When trimethylindium adsorbed on Mo(110) (clean surface) (1.12 nm² cell) is calculated with r²SCAN+rVV10, the d_min(C_molecule–Mo_surface) is 2.77 Å and the adsorbate net charge from Bader analysis is -0.06 e.